First-principles data

Crystal; Space group; System; measured; Functional; E_f [eV per atom]
Na2S2O3; Cmc2_1; -; Na2S2O3 (monoclinic, P21/c): formation enthalpy = -1117 kJ/mol (298 K); r2SCAN; -1.52
KBiCo2O6; C2/m; no spin; -; r2SCAN; -1.31
Rb2B9C2N7; Amm2; -; -; r2SCAN; -1.05
thorium cobalt gallium germanide (ThCo2GaGe); I4mm; -; -; r2SCAN; -0.48
Ni-Cu-Al compound Ni2Cu2Al; I4/mmm; -; -; PBEsol; -0.27
Ra-Pd compound Ra3Pd8; R3m; -; -; r2SCAN; -0.38
Be4Al5B11O28; P1; -; -; r2SCAN; -2.84
niobium iridium germanide (NbIrGe); Pnma; -; -; r2SCAN; -0.59
Tb-Mg-Rh compound TbMgRh; P-62m; -; -; r2SCAN; -0.68
Nd-Pt-Sn compound NdPt2Sn; P6_3/mmc; -; -; LDA; -0.94
Mg3Te2I2; P-4m2; -; -; r2SCAN+rVV10; -1.08
scandium titanium vanadium germanide (ScTiV2Ge2); P4mm; -; -; r2SCAN; -0.63